According to r2SCAN + a Boltzmann size-effect model, γ-TiCu ((111)-oriented single crystal, current in the (111) plane at 90° to [1-10], completely diffuse boundary scattering at the surfaces) (remark: not checked against measurements; its bulk resistivity comes from a calculation that missed its lab check) has a 295 K resistivity of a 5 nm-thick film of 40.5 μΩ·cm, a 295 K resistivity of a 10 nm-thick film of 32.6 μΩ·cm and a 295 K resistivity of a 20 nm-thick film of 28.5 μΩ·cm.
According to DFT-r2SCAN, N on O's site in amorphous In-Ga-Zn oxide (In:Ga:Zn = 1:2:1) (at an O site originally bonded to Zn at 1.87 Å, Zn at 1.91 Å, In at 1.99 Å) (remark: a learned potential made the glass; not checked against measurements, and a related check on crystals missed; a single hole may be bound too weakly; one site in one model; includes a lasting rearrangement of the glass) has an effective correlation energy U_eff of 0.38 eV.
At the DFT-PBEsol level, P42/nmc-phase HfO2 with 12.5% Gd and 6.25% Ge cation substitution, compensated by vacancies on 3.12% of the O sites (0 GPa, Hf26Gd4Ge2O62 quasirandom supercell, single configuration) (remark: the same calculation in r2SCAN+rVV10 missed its lab check; the tetragonal cell is distorted, and is tetragonal only on average) shows a relative energy (polar Pca2_1 phase = 0) of -38.7 meV per formula unit.
According to ωB97X-D3(BJ), gaseous GaBr3(OMe2)⁻ (doublet, in loosely held pieces, anion of: tribromo(dimethyl ether)gallium) has a zero-point energy EZP of 2.265 eV.
At the DFT-r2SCAN level, B(i) diffusion in rock-salt magnesium oxide (path: the lowest for long-range travel, charge -1) (remark: the supercell may bias an open shell's anisotropy; not checked against measurements) shows a lowest principal value of the migration dipole tensor, P_saddle − ⟨P_ground⟩ with the ground state averaged over its orientations (positive when it dilates the lattice) of -8.2 eV, a middle principal value of the elastic dipole difference between the transition state and the orientational average of the ground state, positive for expansion of 0.9 eV and a maximum eigenvalue of the elastic dipole difference P_saddle − ⟨Pgs⟩, with ⟨ ⟩ the average over orientations (positive = expansive) of 14.7 eV.
At the DFT-r2SCAN level, B on Be's site next to interstitial H in wurtzite BeO (P63mc) (charge -2, C1 symmetry, atom: the defect's H, with 1 B as neighbours) shows an Einstein wavenumber ν̃_E in the stiffest direction with the remaining atoms held fixed of 2908 cm-1, a single-atom vibrational frequency along the axis of intermediate stiffness with all other atoms frozen of 1272 cm-1 and a lowest vibrational wavenumber from the single-atom partial Hessian (all other atoms frozen) of 1087 cm-1.
According to HSE06 on r2SCAN geometries, an O atom (bonded to 1 Ga and 3 Zn; 3.94 Å from the defect) at an O vacancy holding one H (charge +1; as H on metal; the missing O was bonded to 1 In, 1 Ga and 1 Zn; nearest metals Ga at 1.7 Å, Zn at 2.0 Å, In at 2.3 Å, Ga at 2.8 Å and Ga at 3.3 Å) in amorphous InGaZnO4 of low density (5.53 g/cm³) (remark: such values missed their lab check; a learned potential made the glass; includes a lasting rearrangement of the glass) has an electric quadrupole coupling constant C_Q of the O-17 nucleus of -4.16 MHz.
At the RPBE level, Al substituting for W at the (211) twin boundary in C11b WSi2 (one solute atom per 0.85 nm²) (remark: not checked against measurements) shows a segregation energy at the most stable site, relative to a substitutional site in bulk WSi2 (negative = favorable segregation) of -1.43 eV.
At the r2SCAN+rVV10 + harmonic transition-state theory on rescaled rev-vdW-DF2 geometries and vibrations level, inward diffusion of H at the Al-terminated RuAl(100) surface (the most weakly bound atom of an adsorbed layer of 9.8 H atoms/nm² (7 per cell), with the others left on the surface, from its most stable site on the surface to that up to 2.15 Å deep, no tunneling) (remark: not checked against measurements) shows a rate constant at 200 °C expressed as log₁₀(k/s⁻¹) of 0.8, a rate constant at 300 °C expressed as log₁₀(k/s⁻¹) of 2.9 and a rate constant at 400 °C expressed as log₁₀(k/s⁻¹) of 4.4.
At the LAK + Boltzmann transport with a constant mean free path level, EuGe2-type barium disilicide (r2SCAN-relaxed structure) (remark: the same calculation in r2SCAN missed its lab check) shows a weak-field ordinary Hall coefficient at 295 K with the magnetic field along the a axis of -1.21 ×10⁻¹⁰ m³/C, a 295 K low-field ordinary Hall coefficient (B along c, electrons negative, holes positive) of -5.09 ×10⁻¹⁰ m³/C and an orientation-averaged normal Hall coefficient at 295 K (low field, negative for n-type conduction) of -2.50 ×10⁻¹⁰ m³/C.
According to optB88-vdW//rev-vdW-DF2, the dissociation of SiIN(C(CH3)(NCH3))(CH3)* into SiN(C(CH3)(NCH3))(CH3)* and I* on Ni/Si-terminated NiSi(111) (remark: the same calculation in rev-vdW-DF2 missed its lab check; the surface itself rearranges) has a transition-state energy relative to the adsorbed reactant of 0.21 eV.
At the optB88-vdW//rev-vdW-DF2 level, cyclo[C(C)CCCCHCH](ads) → CC(C)CHCHCC(ads) on Ru(10-15) (remark: the same calculation in rev-vdW-DF2 missed its lab check) shows a transition-state energy relative to the adsorbed reactant of 0.79 eV.
According to r2SCAN+rVV10, adsorbed SiCl4 on a bare α-Al2O3 (0001) surface (molecularly adsorbed at 0.73 per nm²) (remark: at best metastable, as a reacted form is lower in r2SCAN+rVV10) has an adsorbate net charge from Bader analysis of 0.00 e and a ΔE_vac on adsorption of -0.37 eV.
According to HSE06-D3(BJ)//r2SCAN+rVV10, the reaction Cu* + en(g) → Cu(en)* (en = ethylenediamine) at a top Cu atom (originally bonded to 4 Cl) on CuCl2(001) (A = 1.67 nm² per surface cell) (remark: not checked against measurements; a lower magnetic state may exist; its electronic state is in doubt) has a ΔE_rxn for the ligand-uptake step of -0.89 eV.
According to r2SCAN-D4//ωB97X-D3(BJ), the gas-phase dissociative ionization e⁻ + SiCl3(NEtMe) → SiCl2(NEtMe) + Cl⁺ + 2 e⁻ (remark: not checked against measurements) has an Eth (thermochemical, 0 K) of 17.61 eV.
According to r2SCAN-D4//ωB97X-D3(BJ), the gas-phase dissociative electron attachment e⁻ + InMeBr → InMe⁻ + Br (remark: not checked against measurements) has an Eth (thermochemical, 0 K) of 2.21 eV.